Cu2HgSnTe4 in I-42m, Sb on Sn's site | HSE06 | trap level E_t − E_v (1+/0) 0.30 eV | trap depth E_c − E_t (1+/0) 0.09 eV
chalcopyrite silver selenogallate in I-42d, Ga_i | r²SCAN with HSE06 band edges (remark: further charges may be stable) | trap level E_t − E_v (3+/1+) 0.40 eV | trap depth E_c − E_t (3+/1+) 1.00 eV
tetragonal ordered Hf0.75Ti0.25O2 in I-42m, Ti_Hf, Wyckoff position 4d (0, 0.5, 0.25) | r²SCAN with HSE06 band edges (remark: further charges may be stable) | trap level E_t − E_v (3+/2+) 0.78 eV | trap depth E_c − E_t (3+/2+) 4.38 eV | trap level E_t − E_v (2+/0) 0.84 eV | trap depth E_c − E_t (2+/0) 4.32 eV | trap level E_t − E_v (0/1-) 4.23 eV | trap depth E_c − E_t (0/1-) 0.93 eV
triclinic BiZn2VO6 in P-1, Bi_Zn, Wyckoff site 2i, x = 0.28, y = 0.91, z = 0.59 | r²SCAN with HSE06 band edges (remark: further charges may be stable) | trap level E_t − E_v (3+/2+) 0.90 eV
tetragonal SrCa2BiN in P4/mmm, Gd_Ca | r²SCAN+rVV10 with HSE06 band edges (remark: further charges may be stable; 4f levels left out) | trap level E_t − E_v (1+/0) 0.82 eV | trap depth E_c − E_t (1+/0) 0.01 eV
cubic Sc4C3 in I-43d, Sc_i | HSE06 | trap level E_t − E_v (3+/2+) 0.15 eV | trap depth E_c − E_t (3+/2+) 0.86 eV | trap level E_t − E_v (2+/1+) 0.62 eV | trap depth E_c − E_t (2+/1+) 0.39 eV
germanium-I, Br_Ge | HSE06 | trap level E_t − E_v (1+/0) 0.49 eV | trap depth E_c − E_t (1+/0) 0.28 eV
monoclinic Ba2BiSbO6, W_Sb | r²SCAN with HSE06 band edges (remark: further charges may be stable) | trap level E_t − E_v (1+/0) 2.22 eV | trap depth E_c − E_t (1+/0) 0.59 eV